Simulation summary

Crystal; Symmetry; Case; Theory; Result
PdSi; C2/m; -; r²SCAN; "near-Fermi-level density of states (DOS, window half-width ≈ 0.2 eV) 0.257 states/eV per atom; modulus of rigidity (Hill average) 49.62 GPa; polycrystalline Young's modulus (Hill) 134.8 GPa; Poisson's ratio (Voigt–Reuss–Hill average) 0.358; aggregate compressional wave velocity VP 5.526 km/s; transverse sound velocity vt of the polycrystalline aggregate 2.599 km/s"
ScRhIn5; P4/mmm; +1% uniaxial deformation along [100]; PBEsol; "near-Fermi-level density of states (DOS, window half-width ≈ 0.2 eV) 0.333 states/eV per atom; total energy per atom referenced to zero strain 0.742 meV/atom; uniaxial stress (tension positive) 1.166 GPa"
WRuCo4; F-43m; -; r²SCAN; "near-Fermi-level density of states (DOS, window half-width ≈ 0.2 eV) 0.838 states/eV per atom; spin polarisation of the electronic states near the Fermi level -59.00 %; maximum spin magnetic moment on a single atom 1.864 Bohr magnetons"
WN2; R-3m; -; BEEF-vdW; "near-Fermi-level density of states (DOS, window half-width ≈ 0.2 eV) 0.353 states/eV per atom; average Fermi velocity 4.971 10⁵ m/s; modulus of rigidity (Hill average) 62.35 GPa; polycrystalline Young's modulus (Hill) 175.0 GPa; C11 373.6 GPa; C12 271.4 GPa"
Au4Ag4Sn; I4/mmm; -; HSE06; near-Fermi-level density of states (DOS, window half-width ≈ 0.2 eV) 0.225 states/eV per atom
ScTa6Nb2; P-3m1; -1% uniaxial deformation along [11-20]; PBEsol; "near-Fermi-level density of states (DOS, window half-width ≈ 0.2 eV) 1.238 states/eV per atom; total energy per atom referenced to zero strain 0.735 meV/atom; uniaxial stress (tension positive) -1.270 GPa"
Pd2BiTe; P-6m2; +2.4% [1-100] uniaxial strain, lateral dimensions fixed; BLYP; "near-Fermi-level density of states (DOS, window half-width ≈ 0.2 eV) 0.526 states/eV per atom; average Fermi velocity 5.674 10⁵ m/s"
LaAl2; Fd-3m; on the lattice of GdAl2; PBEsol; near-Fermi-level density of states (DOS, window half-width ≈ 0.2 eV) 0.596 states/eV per atom
HfTiSi; P4/nmm; -; PBEsol; near-Fermi-level density of states (DOS, window half-width ≈ 0.2 eV) 0.798 states/eV per atom
RuNi5Cu2; P-6m2; at 2.5 GPa; PBEsol; "near-Fermi-level density of states (DOS, window half-width ≈ 0.2 eV) 1.601 states/eV per atom; spin polarisation of the electronic states near the Fermi level -63.97 %; maximum spin magnetic moment on a single atom 0.722 Bohr magnetons"
Zn2VSe4; I-4; +1.2% biaxial strain in the (001) plane; r²SCAN; "near-Fermi-level density of states (DOS, window half-width ≈ 0.2 eV) 0.303 states/eV per atom; spin polarisation of the electronic states near the Fermi level 100 %; maximum spin magnetic moment on a single atom 1.254 Bohr magnetons; total energy per atom referenced to zero strain 1.079 meV/atom; mean biaxial stress (tension positive) 0.657 GPa"
ZrTi5AlAs2; Amm2; -; r2SCAN+SOC; near-Fermi-level density of states (DOS, window half-width ≈ 0.2 eV) 0.400 states/eV per atom